First-principles data

[CCSD(T)//ωB97X-D3(BJ)] gas-phase dissociative ionization e⁻ + SeH(SiMe3) → SeH⁺ + SiMe3 + 2 e⁻ (remark: not checked against measurements): thermochemical threshold Eth(0 K) = 13.26 eV
[PBE0-D3(BJ)//ωB97X-D3(BJ)] gas-phase dissociative ionization e⁻ + ZnEt(OH) → Zn(OH)⁺ + C2H5 + 2 e⁻ (remark: not checked against measurements): thermochemical threshold Eth(0 K) = 11.57 eV
[ωB97M-V//ωB97X-D3(BJ)] the gas-phase dissociative electron attachment e⁻ + Ir(Me-amd)(cod) → Ir(cod)⁻ + Me-amd, Me-amd: N,N'-dimethylacetamidinato, cod: 1,5-cyclooctadiene (remark: not checked against measurements): thermochemical threshold Eth(0 K) = 4.45 eV
[PBE0-D3(BJ)//ωB97X-D3(BJ)] dissociative electron ionisation of isolated H2SO4 (products: SO2(OH), OH⁺, 2 e⁻), parent molecule: sulfuric acid (remark: not checked against measurements): thermochemical threshold Eth(0 K) = 16.69 eV
[ωB97M-V//ωB97X-D3(BJ)] the gas-phase dissociative ionization e⁻ + RuClBr2 → RuBr2 + Cl⁺ + 2 e⁻ (remark: not checked against measurements): thermochemical threshold Eth(0 K) = 15.37 eV
[B2GP-PLYP-D3(BJ)//ωB97X-D3(BJ)] gas-phase dissociative ionization e⁻ + TeHPh → TeH + Ph⁺ + 2 e⁻ (remark: not checked against measurements): thermochemical threshold Eth(0 K) = 10.88 eV
[B2GP-PLYP-D3(BJ)//ωB97X-D3(BJ)] gas-phase dissociative ionization e⁻ + BCl(NEtMe) → B(NEtMe) + Cl⁺ + 2 e⁻ (remark: not checked against measurements): thermochemical threshold Eth(0 K) = 16.67 eV
[B2GP-PLYP-D3(BJ)//ωB97X-D3(BJ)] gas-phase dissociative ionization e⁻ + SiCl3(dmp) → SiCl2(dmp)⁺ + Cl + 2 e⁻, dmp: 3-dimethylaminopropyl (remark: not checked against measurements): thermochemical threshold Eth(0 K) = 8.94 eV
[r2SCAN-D4//ωB97X-D3(BJ)] the gas-phase ion-pair formation e⁻ + PF2Cl → PFCl⁺ + F⁻ + e⁻ (remark: not checked against measurements): thermochemical threshold Eth(0 K) = 10.75 eV
[PBE0-D3(BJ)//ωB97X-D3(BJ)] dissociative attachment (e + LiH → Li⁻ + H, gas phase) (remark: not checked against measurements): thermochemical threshold Eth(0 K) = 1.67 eV
[B2GP-PLYP-D3(BJ)//ωB97X-D3(BJ)] Cl⁻ + Hf(NH2)⁺ ion-pair channel of gas-phase HfCl(NH2) under electron impact (remark: not checked against measurements; the spin-orbit correction may lower a closed shell slightly too much): thermochemical threshold Eth(0 K) = 8.02 eV
[CCSD(T)//ωB97X-D3(BJ)] gas-phase ion-pair formation e⁻ + tBuCl → CH3CCl(CH2)CH3⁺ (rearranged) + H⁻ + e⁻, parent molecule: tert-butyl chloride (remark: not checked against measurements): thermochemical threshold Eth(0 K) = 10.68 eV
[CCSD(T)//ωB97X-D3(BJ)] gas-phase dissociative ionization e⁻ + W(NtBu) → W⁺ + NtBu + 2 e⁻ (remark: not checked against measurements; a large triples correction): thermochemical threshold Eth(0 K) = 13.21 eV
[ωB97M-V//ωB97X-D3(BJ)] gas-phase dissociative electron attachment e⁻ + Si(OMe) → Si⁻ + OCH3 (remark: not checked against measurements): thermochemical threshold Eth(0 K) = 3.26 eV
[B2GP-PLYP-D3(BJ)//ωB97X-D3(BJ)] I atom elimination from CoI(CO)2 upon gas-phase electron capture to leave the Co(CO)2⁻ anion (remark: not checked against measurements; a ground state's spin is unsure): thermochemical threshold Eth(0 K) = 2.35 eV
[ωB97M-V//ωB97X-D3(BJ)] gas-phase dissociative electron attachment e⁻ + MgEt(OH) → Mg(OH)⁻ + C2H5 (remark: not checked against measurements): thermochemical threshold Eth(0 K) = 1.32 eV